crystal	case	method	remark	result
Pd5 cluster on defective freestanding 1L-MoS2, with 1 of every 16 top-face S atoms missing	lowest heaped or upright form	r2SCAN+rVV10	-	min. d(Pd–Pd), intracluster 2.56 Å; d_min to surface S 2.32 Å; cluster net charge from Bader analysis 0.08 e; Hirshfeld net spin population N↑ − N↓ of the cluster 1.9 Bohr magnetons; adhesion energy from a single-point free-cluster reference at the supported geometry (positive if bound) 6.60 eV
HCl* → Cl* + H* on NiSi(111) (Ni/Si-terminated) with 6.9 Cl/nm² preadsorbed	1.16 nm² cell	harmonic transition-state theory on rev-vdW-DF2	this method missed its lab check on clean surfaces' barriers; the layer rearranges into a higher form than its reference, and a lower one may exist	lg(k_rev/s⁻¹) at 300 °C, site-normalised, unit coverages 5.2
gaseous Rh(O)H	name: hydridooxorhodium	binary-encounter-Bethe (BEB) theory on Hartree-Fock orbitals with an ωB97M-V threshold	not checked against measurements	electron-impact total ionization cross section (TICS) at 10 eV 0.0483 Å²; electron-impact total ionization cross section (TICS) at 12 eV 0.291 Å²
Cr segregant at the Ta-terminated Cu(111)/WC-type TaN(0001) coincidence interface	one solute atom per 0.66 nm², matched at 4:3 surface cells, rotated by 30°, TaN strained by -0.6% and -0.6%	DFT-r2SCAN	not checked against measurements; an idealized interface, with no sites tried inside the TaN; the host has moments that may be an artifact; the conductor would break within itself first	E_seg,FS (solute, bulk Cu substitutional site to TaN fracture surface, negative if bound) -0.44 eV
fluorinated bixbyite In2O3(111), with 10.1 F per nm²	etch step *InF3 + *O + HF(g) + HF(g) → *InF3-F + *O-H + HF(g) (HF splitting its H-F bond over InF3 and O, with a second HF as the proton's relay), at a site with one In that starts bonded to O at 2.09, O at 2.17, O at 2.29, F at 2.11, F at 2.16 and F at 2.24 Å, 1.78 nm² cell	HSE06-D3(BJ)//r2SCAN+rVV10	one edge is a state of the slab's back; the surface has many forms, and lower ones may exist	calculated gap between the highest occupied and lowest unoccupied levels of the thin slab before reaction, including surface states 2.50 eV; vacuum-aligned HOMO level of the starting slab -8.45 eV; vacuum-referenced lowest unoccupied eigenvalue of the slab prior to the step -5.96 eV
GaAs	pair made of a silicon substitutional on arsenic and a vacant arsenic site (Si(As)–Va(As)), net spin 1 μB at charge -1 and 0 μB at charge -2, in a metastable form at charge -1	DFT-r2SCAN	one charge is never the lowest (negative U); the pair isn't bound at some charges; this method missed its lab check	(-1/-2) double acceptor level above the valence band 0.81 eV; (-1/-2) double acceptor level below the conduction band 0.15 eV
tetragonal WB	averaged over orientations, single crystal with fully diffuse surfaces	r2SCAN + a Boltzmann size-effect model	not checked against measurements; its bulk resistivity comes from a calculation that missed its lab check	resistivity of a 5 nm wide square wire at 295 K 36.6 uOhm cm; resistivity of a 10 nm wide square wire at 295 K 25.6 uOhm cm; resistivity of a 20 nm wide square wire at 295 K 20.0 uOhm cm; resistivity of a 50 nm wide square wire at 295 K 16.9 uOhm cm
bare (101) surface of anatase TiO2	S atom (bonded to H and C, and to Ti of the surface) of intact adsorbed MeSH, coverage 0.86 per nm²	r2SCAN+rVV10	-	bond distance R(S–H) 1.35 Å; bond distance R(S–C) 1.81 Å; r(S_ads–Ti_surf) 2.70 Å; height above the topmost non-hydrogen atom of the adsorbate-free surface 1.8 Å
originally adsorbate-free Si(111) in the (2×2) adatom/rest-atom reconstruction, with 11.7 I nm⁻² added by adsorption	removal of one surface atom as SiI3(g), 1.53 nm² cell	r2SCAN+rVV10	not checked against measurements; a rebuilt layer, which a real surface needn't reach; an upper bound	removal energy at the easiest site found, with any ligands taken from the surface 1.15 eV
(101) surface of α-cristobalite SiO2 with 4.9 Q³ silanols/nm²	band of the O-H stretch of hydrogen-bonded OH bonded to Si (the lower in wavenumber of 2 such; one mode per cell) at the reacting site after the step O-H* + SiMe3(NEt2) → O-SiMe2(NEt2)* + CH4, 1.6 nm² cell	r2SCAN+rVV10	not checked against measurements; the product may have lower forms	per-cell infrared absorption intensity for light polarized normal to the surface 1100 km/mol
reaction Ti(CH3)Cl3* → Ti(CH2)Cl3* + H* on Al-terminated γ-TiAl(110) precovered with 8.8 H per nm²	1.37 nm² cell	r2SCAN+rVV10//rev-vdW-DF2	the same calculation in rev-vdW-DF2 missed its lab check on clean surfaces' barriers; the slab's lower magnetic state isn't used	transition-state energy relative to the gas-phase reactant -1.19 eV; difference in gas-referenced transition-state energy between the covered and clean surfaces (covered − clean) -0.15 eV
amorphous InZnO_x (In/Zn = 1/3)	O atom (bonded to 3 In and 1 Zn; 3.94 Å from the defect) at interstitial H (charge +1; as a hydroxyl; nearest metals Zn at 2.3 Å, Zn at 2.5 Å, Zn at 2.5 Å, Zn at 2.5 Å and In at 2.6 Å)	HSE06 on r2SCAN geometries	such values missed their lab check; a learned potential made the glass	¹⁷O quadrupolar coupling constant C_Q -2.36 MHz